SiC (P63mc), 6H polytype, in shear on (0001) along [1-100], other stresses relaxed by HSE06 on r2SCAN geometries (remark: on a coarse k-mesh that may miss the band edges) → Eg at the highest stress reached with r2SCAN 0.77 eV
beryllium oxide BeO (P6₃mc), WZ, [0001] tension, other σij = 0 by HSE06 on r2SCAN geometries (remark: on a coarse k-mesh that may miss the band edges) → Eg at the highest stress reached with r2SCAN 8.21 eV